Computed values

Li4CuCoO4 (P2/m), +1% biaxial strain parallel to (001); MACE-MPA-0 (machine-learned potential); energy relative to the unstrained cell 1.255 meV/atom; mean in-plane stress, positive in tension 2.075 GPa
HfTiSn3S5Se5 (P3m1), -2.25% biaxial strain in the (0001) plane; MACE-MPA-0+D3(BJ) (machine-learned potential); energy relative to the unstrained cell 11.28 meV/atom; mean in-plane stress, positive in tension -3.665 GPa
w-boron nitride, +0.8% biaxial strain parallel to (10-10); PBEsol; energy relative to the unstrained cell 2.246 meV/atom; mean in-plane stress, positive in tension 8.048 GPa
cesium strontium chloride (Cmcm), +1.5% biaxial (100) strain at constant perpendicular cell length; SevenNet-l3i5+D3(BJ) (machine-learned potential); energy relative to the unstrained cell 2.259 meV/atom; mean in-plane stress, positive in tension 0.679 GPa
Hg4Se3S (P-43m), +1.2% biaxial strain in the (001) plane; PET-MAD-S 1.6+D3(BJ) (machine-learned potential); energy relative to the unstrained cell 0.710 meV/atom; mean in-plane stress, positive in tension 0.342 GPa
Si2GeSn (R3m), ε = +2.4% along [1-100], all other strain components zero; r²SCAN; energy relative to the unstrained cell 5.687 meV/atom; uniaxial stress, positive in tension 3.144 GPa
InAlPAs (P3m1), +1% biaxial strain in the (0001) plane, other dimensions held; PBEsol; energy relative to the unstrained cell 2.438 meV/atom; mean in-plane stress, positive in tension 1.614 GPa
GeSi4 (R3m), -1.5% biaxial strain parallel to (0001); PBEsol; energy relative to the unstrained cell 6.405 meV/atom; mean in-plane stress, positive in tension -3.336 GPa
InAlP2 (P-4m2), uniaxial [001] strain of +0.5%; PBEsol+D3(BJ); energy relative to the unstrained cell 0.120 meV/atom; uniaxial stress, positive in tension 0.331 GPa
MgLa2O4 (I4/mmm), +1.6% biaxial (001) strain at constant perpendicular cell length; PBEsol; energy relative to the unstrained cell 6.406 meV/atom; mean in-plane stress, positive in tension 4.643 GPa
In2Ga2AlAs5 (Imm2), +1.2% biaxial strain parallel to (001); PBEsol; energy relative to the unstrained cell 1.955 meV/atom; mean in-plane stress, positive in tension 1.074 GPa
VNb2TaO8 (P2/m), -1.5% biaxial (100) strain at constant perpendicular cell length; MACE-MPA-0 (machine-learned potential); energy relative to the unstrained cell 6.111 meV/atom; mean in-plane stress, positive in tension -5.473 GPa
SrPbHf2O6 (Amm2), uniaxial [010] strain of -0.8%; PET-OMat-S+D3(BJ) (machine-learned potential); energy relative to the unstrained cell 0.695 meV/atom; uniaxial stress, positive in tension -1.985 GPa
Ag2Cu2Al3 (I4mm), +1% biaxial strain in the (001) plane; SevenNet-l3i5 (machine-learned potential) (remark: doubtful: it relaxed to a cell whose proportions differ from the given one's by over 8%); energy relative to the unstrained cell 0.383 meV/atom; mean in-plane stress, positive in tension 0.443 GPa
hexagonal FeTe (P63/mmc), -0.5% uniaxial strain along [0001]; LDA (remark: doubtful); energy relative to the unstrained cell 0.144 meV/atom; uniaxial stress, positive in tension -0.766 GPa
carborundum (P3m1), under +2.25% shear between [0001] and [1-100]; Vashishta (force field); energy relative to the unstrained cell 2.033 meV/atom; shear stress 2.792 GPa
In2GaAlO6 (Cm), +3% biaxial strain in the (001) plane; LDA; energy relative to the unstrained cell 14.11 meV/atom; mean in-plane stress, positive in tension 6.630 GPa
Ga6AsSb5 (Cm), +1.5% shear strain between [001] and [010]; PET-MAD-S 1.6 (machine-learned potential); energy relative to the unstrained cell 0.361 meV/atom; shear stress 0.300 GPa
Ti3SiO8 (C2/m), -0.8% biaxial strain parallel to (001); PET-OMat-S (machine-learned potential); energy relative to the unstrained cell 1.472 meV/atom; mean in-plane stress, positive in tension -2.991 GPa
ScCd4 (I4/m), uniaxial [001] strain of -1%; MACE-MPA-0 (machine-learned potential); energy relative to the unstrained cell 0.261 meV/atom; uniaxial stress, positive in tension -0.373 GPa
InGaSe2 (R3m), ε = +4.5% along [1-100], all other strain components zero; r2SCAN+D3(BJ); energy relative to the unstrained cell 12.83 meV/atom; uniaxial stress, positive in tension 3.353 GPa
WSSe, 2D form, strained +0.75% along both in-plane axes; MACE-MPA-0 (machine-learned potential); energy relative to the unstrained cell 1.479 meV/atom; mean in-plane stress, positive in tension 1.019 N/m
chalcopyrite copper aluminium disulphide (I-42d), uniaxial [001] strain of -1%; PET-OMat-S+D3(BJ) (machine-learned potential); energy relative to the unstrained cell 0.334 meV/atom; uniaxial stress, positive in tension -0.578 GPa
dibismuth tritelluride (R-3m), +1.5% biaxial (0001) strain at constant perpendicular cell length; PBE+D3(BJ); energy relative to the unstrained cell 3.732 meV/atom; mean in-plane stress, positive in tension 1.288 GPa